According to rVV10, NiTe2 (No. 166) has a density of states within about 0.2 eV of the Fermi level of 0.673 states/eV per atom and a mean Fermi velocity of 4.371 10⁵ m/s. At the vdW-DF-C09 level, La2Co (No. 166) (lattice fixed to that of La2Rh) shows a density of states within about 0.2 eV of the Fermi level of 1.065 states/eV per atom and a mean Fermi velocity of 3.505 10⁵ m/s. According to SevenNet-l3i5 (machine-learned potential), Bi2TeO6 (No. 41) (+1.5% biaxial strain parallel to (001), zero out-of-plane strain) has an energy relative to the unstrained cell of 4.535 meV/atom and a mean in-plane stress, positive in tension of 3.313 GPa. According to PET-OMat-S (machine-learned potential), VCrP8 (C2) has a volume of 15.4 Å³ per atom. According to r2SCAN, AuIn4P2 (No. 12) has a volume of 24.0 Å³ per atom. At the OFR2 level, Ni3In (No. 221) shows a volume of 12.5 Å³ per atom. According to HISS, Ni3Ga (No. 139) has a mean Fermi velocity of 5.592 10⁵ m/s, a shear modulus (Hill average) of 68.45 GPa, a Young's modulus (Hill average) of 184.9 GPa, an elastic constant C11 of 295.5 GPa, an elastic constant C12 of 125.0 GPa and an elastic constant C13 of 196.0 GPa. According to LDA, ordered Ti0.8Zr0.2S2 (No. 164) (lattice fixed to that of Ti4ZrSe10) has a theoretical smallest direct gap of 0.468 eV.